Calculated properties

trigonal YOF, iridium dopant on an yttrium site (IrY); r²SCAN with HSE06 band edges (remark: spin-orbit coupling matters here, and is left out; less sure for a partly filled d or f shell; a charge may not be stable; the host's gap may be too narrow); charge-state transition level (2+/1+) referenced to the VBM 2.34 eV; charge-state transition level (2+/1+) under the CBM 4.30 eV; charge-state transition level (1+/0) referenced to the VBM 2.54 eV; charge-state transition level (1+/0) under the CBM 4.10 eV
orthorhombic GeSe, nitrogen dopant on a selenium site (NSe); DD-RSH-CAM (remark: not converged with the cell's size; a charge may not be stable; this method missed its lab check); charge-state transition level (1+/0) referenced to the VBM 0.10 eV; charge-state transition level (0/1-) referenced to the VBM 0.22 eV